Calculated properties

Compound; Symmetry; Method; Density [g/cm³]; Mean distance to the nearest neighbour [Å]; Lattice constant a [Å]; Lattice constant b [Å]; Lattice constant c [Å]; Β of the conventional cell [°]
Li4H3O3I; P21/m; GGA-PBE; 2.255; 1.495; 5.517; 7.888; 6.973; 93.21